Simulation summary

[r2SCAN+rVV10] a rearranged form of hydroxylated tetragonal SrTiO3(001), SrO-ended, with OH that bridge two Sr and lattice OH, after adsorbing 5.0 HCl per nm², 1.21 nm² cell (remark: a rebuilt layer, which a real surface needn't reach; from a provisional projection): ⟨ICOHP⟩ of Cl–Sr bonds, added Cl bound to 3 Sr = -0.99 eV, mean Cl-Sr bond order (ICOBI) for added Cl bonded to 3 Sr = 0.14